Calculated properties

* S/Al(111) with 1.2 S atoms nm⁻² adsorbed on the originally clean surface, reaction H2S(g) → S(surface) + H2(g), cell area 0.83 nm²: r2SCAN+rVV10 (remark: this method missed its lab check) mean reaction energy between zero coverage and this coverage -1.94 eV
* Si-doped Rh Σ5 (210)[001] symmetric tilt grain boundary (fcc), solute concentration at the boundary of 1 atom/0.81 nm²: PBEsol (remark: only its sign in r2SCAN was checked against measurements) solute-induced change in the work of separation per solute atom in the Rice-Wang model, lowest-energy site on either fracture surface (negative = embrittling) -0.25 eV
* cluster of 5 W atoms on TiN(111) where the next N layer is replaced in full by F, most stable of the structures adsorbed flat: r2SCAN+rVV10 (remark: an idealized termination) shortest W-W bond length in the cluster 2.16 Å, minimum distance to surface F atoms 2.24 Å, Q_Bader of the cluster 1.13 e, cluster net spin magnetic moment from Hirshfeld analysis 0.9 μ_B, cluster adhesion energy referenced to the unrelaxed gas-phase cluster in its supported shape (positive means bound) 1.59 eV
* clean (010)-oriented NiSi surface (Pnma convention, b shorter than a and c), surface Si atom (bonded to 4 Ni and Si, and to F of the adsorbate; 0.1 Å above the adsorbate-free surface's top heavy atom; one of 2 alike) beside reacted F2 (split into 2 × F (on Si)), adsorbate coverage of 0.89 per nm²: RPBE ΔSCF on r2SCAN+rVV10 geometries (remark: its lab check passed, but had no case like this; the thin slab distorts; the surface is metastable, as it has a lower form; other products may be lower) Si 2p3/2 core-level binding energy (CLBE, Fermi-level reference, aligned to one measured peak) 100.07 eV, ΔBE(Si 2p3/2) vs. the substrate peak 0.39 eV
* MgO, boron–fluorine complex (B_Mg–F_O), ground-state configuration in each charge state: r2SCAN (remark: not checked against measurements) defect relaxation volume in charge state +1 at E_F = E_VBM 2.9 Å^3, relaxation volume for q = +1, E_F at the CBM 12.7 Å^3
* gaseous AlClBr2⁺, doublet, cation of: dibromochloroaluminium: ωB97X-D3(BJ) ω_harm (mode 1 of 6, numbered by increasing wavenumber) 92 cm-1, ω_harm (mode 2 of 6, numbered by increasing wavenumber) 132 cm-1, ω_harm (mode 3 of 6, numbered by increasing wavenumber) 140 cm-1, ω_harm (mode 4 of 6, numbered by increasing wavenumber) 305 cm-1, ω_harm (mode 5 of 6, numbered by increasing wavenumber) 334 cm-1, ω_harm (mode 6 of 6, numbered by increasing wavenumber) 712 cm-1
* gaseous ScMe2⁻, singlet, anion of: dimethylscandium: r2SCAN-D4//ωB97X-D3(BJ) singlet–triplet electronic energy gap (E_T − E_S) 0.30 eV
* C2H5 adsorbed on Si-terminated C54-TiSi2(111): rev-vdW-DF2 (remark: this method missed its lab check) formation energy relative to CH4(g) and H2(g) 0.87 eV
* the aqueous cleavage of the Si-N bond of Si(OH)3-NH2 (a cluster model of silicon nitride) by water (helped by H3PO4), 3 further explicit waters, etchant at 1 mol/L, associative path: r2SCAN-D4/SMD//B3LYP-D4 (remark: this method missed its lab check) Gibbs free energy of the reactant complex relative to the separated reactants at 25 °C -23.8 kJ/mol, relative Gibbs energy of TS1 (Si-O formation, 25 °C, separated reactants taken as zero) 11.6 kJ/mol, G_rel of the 1st intermediate (adduct, T = 25 °C, referenced to separated reactants) -10.0 kJ/mol, relative free energy at 25 °C of the adduct formed as the second intermediate, with the sum of the isolated reactants set to zero -16.2 kJ/mol, G(TS3, Si-N breaking) − ΣG(isolated reactants) at 25 °C -3.3 kJ/mol, free energy of the product complex with respect to the isolated reactants at 25 °C -78.2 kJ/mol
* interstitial H in amorphous In-Ga-Zn oxide (In:Ga:Zn = 1:4:1): HSE06 (relaxed in HSE06) (remark: a learned potential made the glass; not checked against measurements; leaves out levels buried in the valence band; some of its traps are shallow in r2SCAN, and may ionise in a larger cell) standard deviation over sites of the filled Kohn-Sham defect level (charge -1, as a hydroxyl beside two trapped electrons) 0.35 eV
* polar o-HfO2 with 3.12% of the cations replaced by Ca and 1.56% of the O sites left vacant as compensation, biaxially strained (-3%) (111) film, single Hf31CaO63 SQS, coherent polarization reversal by exchange of the polar and nonpolar spacer layers: PBEsol (remark: the same calculation in r2SCAN+rVV10 missed its lab check; real films switch at far lower fields) intrinsic coercive field from the maximum slope of the switching path, forward 16.3 MV/cm, homogeneous-switching coercive field from the path's steepest slope, backward 7.5 MV/cm
* ZnSe [F-43m, cubic], 1/2[1-10](111) slip, shuffle set, n = 10×10²⁰ cm⁻³: HSE06 on r2SCAN geometries (remark: not checked against measurements) unstable stacking-fault energy, also relaxed sideways 580 mJ/m²